r2SCAN+rVV10 run on CsCdSb (space group P63/mmc) finished: density ρ = 5.12 g cm⁻³, energy above the lowest-energy combination of other phases = 18 meV/atom, atomization energy per atom = 2.15 eV atom⁻¹
r2SCAN run on TiNbRu2 (space group No. 123) finished: density ρ = 9.42 g cm⁻³, atomization energy per atom = 6.45 eV atom⁻¹, electronic DOS g(E_F) = 0.853 per eV per atom